wurtzite ZnO co-doped with Na (16.7% of cation sites) and Y (16.7% of cation sites), stress-free, one quasi-random Zn32Na8Y8O48 cell; r²SCAN+rVV10; mean Z*_⊥(Zn), perpendicular to c: 2.04 e; Z*_33(Zn), mean, with axis 3 along c: 2.05 e; mean Z*_⊥(Na), perpendicular to c: 1.01 e; Z*_33(Na), mean, with axis 3 along c: 1.06 e; mean Z*_⊥(Y), perpendicular to c: 3.42 e; Z*_33(Y), mean, with axis 3 along c: 3.71 e
the reaction Ir(C2H4)2(acac)* → Ir(CH3C(O)CC(CH3)O)(C2H4)2* + H* on Ir(211) precovered with 7.7 O per nm², 1.82 nm² cell, acac: acetylacetonate; rev-vdW-DF2; C-H bond length in the transition state (breaking bond): 1.56 Å; rigid-slab imaginary frequency at the first-order saddle point, given as a positive number: 832 1/cm; transition-state net Bader charge of the adsorbate: 0.59 e; ZPE difference between transition state and initial state: -0.18 eV
Ge interstitial in a-TiO2, charge +2, Fermi level at mid-gap, mean over cells' lowest sites; DD-PBE0 on r²SCAN geometries (remark: not checked against measurements; a learned potential made the glass); solution energy (atomic Ge reference): -5.27 eV
MoOF4 adsorbed on Mo(110) with an Si precoverage of 10.7 nm⁻², 1.12 nm² cell; RPBE//rev-vdW-DF2 (remark: the same calculation in rev-vdW-DF2 missed its lab check on clean surfaces; it may split as it lands; it binds differently on the clean surface); ΔE_ads relative to the clean surface (positive = weaker adsorption): 1.78 eV
orthorhombic Ni2Si (Pnma, #62), tungsten diffusion via vacancies, on Ni's site, paired with a vacancy of Ni, axes b < a < c, rich limits set by the pure elements or spontaneous vacancies, ignoring other compounds; PBEsol on r²SCAN geometries (remark: the same calculation in r2SCAN missed its lab check; diffusion in real samples may be far faster); E_a for diffusion, equilibrium c_v, Ni-rich: 2.89 eV; E_a for diffusion, equilibrium c_v, Si-rich: 1.96 eV
anatase O2Ti, chromium replacing titanium (Cr_Ti), net spin 1 μB at charge +1 and 2 μB at charge 0; DD-r²SCAN + one-dimensional multiphonon theory with HSE06 coupling (remark: the host also self-traps holes; such values missed their lab check badly, and real capture can be far faster); direct nonradiative multiphonon hole capture cross section at T = 300 K, initial charge state 0: 2.2e-16 cm²
amorphous phase of In-Ga-Zn-O with 3:1:2 cation stoichiometry, O atom (bonded to 3 In and 1 Ga; 3.24 Å from the defect) at interstitial H (charge +1; as a hydroxyl; nearest metals Ga at 2.3 Å, In at 2.7 Å, In at 2.7 Å, In at 2.9 Å and In at 2.9 Å); r2SCAN (remark: such values missed their lab check; a learned potential made the glass; includes a lasting rearrangement of the glass); oxygen-17 quadrupolar coupling C_Q: 2.52 MHz; η_Q: 0.50
amorphous InZnO_x (In/Zn = 1/5), O atom (of a hydroxyl; neighbours Zn at 2.01 Å (which has 4 O), Zn at 2.08 Å (5 O), In at 2.25 Å (5 O); H at 0.991 Å; 0.99 Å from the defect) at interstitial H (charge +1; as a hydroxyl; nearest metals Zn at 2.4 Å, In at 2.8 Å, Zn at 2.8 Å, Zn at 2.8 Å and In at 2.9 Å), 1 eV broadening, energy scale calibrated to ZnO's measured peak; r²SCAN with half a core hole (remark: such values missed their lab check; a learned potential made the glass; includes a lasting rearrangement of the glass); O K-edge absorption threshold (taken at a cross-section of 0.25 Mb): 533.31 eV; O K-edge XAS intensity-weighted average energy (IWAE, 528–548 eV): 540.20 eV; oxygen K-edge absorption peak energy (1st of 2 peaks): 535.8 eV; O K-edge absorption peak energy (2nd of 2 peaks): 540.4 eV
fluorinated m-HfO2(-111) with 18.3 F/nm², reaction Hf(py)* + 4 F* → Hf vacancy + HfF4(py)(g) (py = pyridine) at a top Hf atom (originally bonded to 6 F; already out on the surface, 6.3 Å from its lattice site), in a rebuilt form of the surface, 1.31 nm² cell; ωB97M-V//r²SCAN+rVV10 (remark: not checked against measurements; the surface has many rebuilt forms, and lower ones may exist; the surface is metastable, as it has a lower form); energy required for desorption of the etch product: 3.21 eV
Ta(CH3O)3F2 + CH3OH → Ta(CH3O)4F + HF TS (protolysis, gas phase), singlet path; ωB97X-D3(BJ); d(H–F) of the forming bond: 0.98 Å; H–F Mayer bond order (forming bond): 0.81
Pca2₁ ZrO2 with 3.12% Be on cation sites, compensated by vacancies on 1.56% of O sites, (111) film at 0% biaxial strain, one quasi-random Zr31BeO63 cell, uniform polarization reversal with oxygen crossing the cation planes, through Pbcm; LDA (remark: the same calculation in r2SCAN+rVV10 missed its lab check; real films switch at far lower fields); intrinsic coercive field from max. dE/dP along the path, forward switching: 24.1 MV/cm; intrinsic coercive field from the maximum slope of the switching path, backward: 13.9 MV/cm
In on Si's site with added H near the interface of pseudomorphic Si0.75Ge0.25 on Si(001), 3.4 Å into the Si from interface 1; HSE06 (remark: one site in one model; not checked against measurements); binding energy of H relative to a free H atom (positive if bound), charge state 0 before and after binding: 2.25 eV; hydrogen binding energy referenced to the free atom (Fermi energy at the Si0.75Ge0.25 valence-band maximum, positive if favourable): 2.12 eV; binding energy with respect to free atomic hydrogen for a mid-gap Fermi level in Si0.75Ge0.25 (positive means favourable): 1.67 eV; energy gain on capture of a neutral H atom from vacuum (Fermi level at the Si0.75Ge0.25 conduction-band minimum, positive if exothermic): 1.21 eV
hydroxylated wurtzite ZnO(10-10), with 3.0 terminal OH, 3.0 bridging OH and 3.0 H2O per nm², reaction O-H* + SiH(NMe2)3 → O-SiH(NMe2)2* + HNMe2 (first ligand exchange), 1.34 nm² cell; HSE06-D3(BJ)//r²SCAN+rVV10 (remark: not checked against measurements; the by-product is still bonded); reaction energy ΔE, separated reactants → adsorbed products (before desorption): -0.41 eV; ΔE_des of the gaseous product: 0.05 eV
amorphous SiO2 surface bearing 1.4 free OH groups per square nanometer, etch step (*O)2SiF2 + HF(g) → (*O)SiF3 + *OH (HF breaking the Si-O back bond; once the site has reacted with 1 HF), at the Si that starts bonded to F at 1.58, F at 1.58, O at 1.59 and O at 1.61 Å, whose 1.59 Å bond breaks, 1.45 nm² cell; r²SCAN+rVV10 (remark: one patch of a glass that a learned potential made; one site of one small amorphous model; other bonds change too; the product has a lower form; the surface is metastable, as it has a lower form; charges from the smooth valence density); net charge of the gas-derived atoms from Bader analysis of the adsorbed product state: -0.17 e
Ni(tmeda)(CH3)Cl adsorbed on Al-terminated Ni2Al3(10-11), tmeda: tetramethylethylenediamine; r²SCAN+rVV10//rev-vdW-DF2 (remark: the same calculation in rev-vdW-DF2 missed its lab check; a bond is so stretched that an adsorbate may be little more than its pieces); formation energy with Ni(s), CH4(g), NH3(g), HCl(g) and H2(g) as reference species: 2.81 eV
the fifth transition state in the aqueous cleavage of the Si-O bond of SiF3-OSi(OH)3 (a cluster model of SiO2) by acid hydrolysis with H3O⁺, 2 further explicit waters, etchant at 1 mol/L, associative path; at this point: Si-O breaks; B3LYP-D4/C-PCM; Si–O distance to the leaving group: 2.383 Å; abs(ν_imag): 44 1/cm